According to r2SCAN, CeOs4P12 (space group Im-3) has a mean on site force constant (Ce) of 75 N/m, a mean on site force constant (Os) of 363 N/m and a mean on site force constant (P) of 229 N/m.

At the r²SCAN+rVV10 level, CuH10C10P2O2I (space group C2) shows a mean on site force constant (Cu) of 102 N/m, a mean on site force constant (H) of 234 N/m, a mean on site force constant (C) of 731 N/m, a mean on site force constant (P) of 396 N/m, a mean on site force constant (O) of 518 N/m and a mean on site force constant (I) of 59 N/m.

At the r²SCAN+U level, Gd5V2O12 (space group C2) shows a mean on site force constant (Gd) of 223 N/m, a mean on site force constant (V) of 417 N/m and a mean on site force constant (O) of 184 N/m.

At the r²SCAN+rVV10 level, orthorhombic C6ON2S4F (space group Cmc21) shows a mean on site force constant (C) of 677 N/m, a mean on site force constant (O) of 390 N/m, a mean on site force constant (N) of 440 N/m, a mean on site force constant (S) of 254 N/m and a mean on site force constant (F) of 244 N/m.

At the r²SCAN+rVV10 level, Hf2Se3S (space group P-3m1) shows a mean on site force constant (Hf) of 167 N/m, a mean on site force constant (Se) of 127 N/m and a mean on site force constant (S) of 130 N/m.

According to r²SCAN+U, cubic perovskite MnCsF3 has a mean on site force constant (Cs) of 63 N/m, a mean on site force constant (Mn) of 132 N/m and a mean on site force constant (F) of 64 N/m.

According to r2SCAN, Tl3VO4 (space group Imm2) has a mean on site force constant (Tl) of 44 N/m, a mean on site force constant (V) of 743 N/m and a mean on site force constant (O) of 186 N/m.

According to r2SCAN, cubic Sn12SrRb10 (space group I-43m) has a mean on site force constant (Rb) of 20 N/m, a mean on site force constant (Sr) of 77 N/m and a mean on site force constant (Sn) of 69 N/m.

At the r2SCAN level, orthorhombic CrIn2TeO8 (space group Cmmm) shows a mean on site force constant (In) of 288 N/m, a mean on site force constant (Cr) of 358 N/m, a mean on site force constant (Te) of 660 N/m and a mean on site force constant (O) of 230 N/m.

At the r²SCAN+rVV10 level, ReO2Cl3 (space group Pnnm) shows a mean on site force constant (Re) of 833 N/m, a mean on site force constant (O) of 345 N/m and a mean on site force constant (Cl) of 109 N/m.

According to r2SCAN, Sr4GeN4 (space group C2/c) has a mean on site force constant (Sr) of 114 N/m, a mean on site force constant (Ge) of 341 N/m and a mean on site force constant (N) of 151 N/m.

According to r2SCAN, alpha-AlLi3H6 has a mean on site force constant (Li) of 44 N/m, a mean on site force constant (Al) of 249 N/m and a mean on site force constant (H) of 72 N/m.